DFT results

At the HLE16 level, CdF₆Zr in Cmme (constrained to the PbZrF₆ lattice) shows a theoretical electronic band gap of 5.72 eV.